DFT results

When crystalline ZnSe (F-43m) containing 6.25 Ga_Zn impurities per hundred Zn sites (1.4×10²¹ cm⁻³) (periodic dopants in charge state q = 0, undoped lattice parameters from r2SCAN, w/o SOC) is calculated with TASK on r²SCAN geometries (remark: not checked against measurements; its carriers are neither clearly free nor bound), the computed mean energy of the majority-spin impurity band in the gap (above the valence band edge) is 2.44 eV, the computed bottom of the majority-spin impurity band in the gap (above the valence band edge) is 2.09 eV, the computed top of the majority-spin impurity band in the gap (above the valence band edge) is 2.50 eV, the filling of the majority-spin impurity band in the gap is 100 %, the share on Ga of the majority-spin impurity band in the gap is 37 % and the share on Ga's neighbors of the majority-spin impurity band in the gap is 47 %.
When sulfur-doped P6₃mc AlN with 1.39% substitution on the nitrogen sublattice (6.7×10²⁰ dopant atoms/cm³) (dopants neutral and periodically arranged, cell fixed at undoped r2SCAN, Wyckoff site symmetry m, no SOC) is calculated with LAK on r²SCAN geometries (remark: not checked against measurements), the computed mean energy of the majority-spin impurity band in the gap (above the valence band edge) is 4.09 eV, the computed bottom of the majority-spin impurity band in the gap (above the valence band edge) is 4.01 eV, the computed top of the majority-spin impurity band in the gap (above the valence band edge) is 4.12 eV, the filling of the majority-spin impurity band in the gap is 100 %, the share on S of the majority-spin impurity band in the gap is 0.0 % and the share on S's neighbors of the majority-spin impurity band in the gap is 22 %.
When GaN:Pb (P63mc, [Pb] = 1.2×10²¹ cm⁻³, 2.78% of Ga sites) (periodically repeated neutral dopants, lattice constants fixed at the undoped r2SCAN values, no SOC) is calculated with r2SCAN (remark: not checked against measurements; its carriers are neither clearly free nor bound), the computed mean energy of the majority-spin impurity band in the gap (above the valence band edge) is 2.05 eV, the computed bottom of the majority-spin impurity band in the gap (above the valence band edge) is 1.62 eV, the computed top of the majority-spin impurity band in the gap (above the valence band edge) is 2.13 eV, the filling of the majority-spin impurity band in the gap is 97 %, the share on Pb of the majority-spin impurity band in the gap is 31 % and the share on Pb's neighbors of the majority-spin impurity band in the gap is 52 %.
We ran HSE06 on r²SCAN geometries on Zn-site-doped ZnO (P63mc, [Ce]/([Ce]+[Zn]) = 2.78%, N_Ce = 1.2×10²¹ cm⁻³) (dopants neutral and periodically arranged, cell fixed at undoped r2SCAN, Wyckoff site symmetry m, no SOC) (remark: not checked against measurements; another form is close in energy, and other methods may prefer it) and found that its computed mean energy of the majority-spin impurity band in the gap (above the valence band edge) is 1.90 eV, its computed bottom of the majority-spin impurity band in the gap (above the valence band edge) is 1.83 eV, its computed top of the majority-spin impurity band in the gap (above the valence band edge) is 1.92 eV, its filling of the majority-spin impurity band in the gap is 100 %, its share on Ce of the majority-spin impurity band in the gap is 91 % and its share on Ce's neighbors of the majority-spin impurity band in the gap is 3 %.
We ran LAK on r²SCAN+rVV10 geometries on R3m γ-InSe with 2% Sn_In (Sn concentration 3.4×10²⁰ cm⁻³) (bulk layered crystal, periodic array of neutral dopants, site beside 3 Se and 1 In (in its layer's upper half, along z), at the undoped r2SCAN+rVV10 lattice, site symmetry m, no spin-orbit coupling) (remark: not checked against measurements; another form is close in energy, and other methods may prefer it) and found that its computed mean energy of the majority-spin impurity band in the gap (above the valence band edge) is 0.78 eV, its computed bottom of the majority-spin impurity band in the gap (above the valence band edge) is 0.67 eV, its computed top of the majority-spin impurity band in the gap (above the valence band edge) is 0.81 eV, its filling of the majority-spin impurity band in the gap is 100 %, its share on Sn of the majority-spin impurity band in the gap is 21 % and its share on Sn's neighbors of the majority-spin impurity band in the gap is 48 %.
When Sn-doped InP (F-43m, 3.1×10²⁰ cm⁻³, 1.56% of P sites substituted) (ordered doping with neutral centers, lattice parameters constrained to undoped r2SCAN+rVV10 values, excluding spin-orbit coupling) is calculated with LAK on r²SCAN geometries (remark: not checked against measurements; its carriers are neither clearly free nor bound; the valence band edge is ill-defined), the computed mean energy of the majority-spin impurity band in the gap (above the valence band edge) is 0.13 eV, the computed bottom of the majority-spin impurity band in the gap (above the valence band edge) is 0.01 eV, the computed top of the majority-spin impurity band in the gap (above the valence band edge) is 0.24 eV, the filling of the majority-spin impurity band in the gap is 99 %, the share on Sn of the majority-spin impurity band in the gap is 22 % and the share on Sn's neighbors of the majority-spin impurity band in the gap is 17 %.
When crystalline GaAs (F-43m) containing 6.25 Zr_Ga impurities per hundred Ga sites (1.4×10²¹ cm⁻³) (periodic dopants in charge state q = 0, undoped lattice parameters from r2SCAN, w/o SOC) is calculated with LAK on r²SCAN geometries (remark: not checked against measurements), the computed mean energy of the majority-spin impurity band in the gap (above the valence band edge) is 1.41 eV, the computed bottom of the majority-spin impurity band in the gap (above the valence band edge) is 1.19 eV, the computed top of the majority-spin impurity band in the gap (above the valence band edge) is 1.54 eV, the filling of the majority-spin impurity band in the gap is 50 %, the share on Zr of the majority-spin impurity band in the gap is 70 % and the share on Zr's neighbors of the majority-spin impurity band in the gap is 4 %.
We ran TASK on r²SCAN geometries on tin-doped P6₃mc GaN with 1.39% substitution on the nitrogen sublattice (6.1×10²⁰ dopant atoms/cm³) (periodic dopants in charge state q = 0, undoped lattice parameters from r2SCAN, w/o SOC) (remark: not checked against measurements) and found that its computed mean energy of the majority-spin impurity band in the gap (above the valence band edge) is 1.30 eV, its computed bottom of the majority-spin impurity band in the gap (above the valence band edge) is 1.24 eV, its computed top of the majority-spin impurity band in the gap (above the valence band edge) is 1.37 eV, its filling of the majority-spin impurity band in the gap is 100 %, its share on Sn of the majority-spin impurity band in the gap is 34 % and its share on Sn's neighbors of the majority-spin impurity band in the gap is 22 %.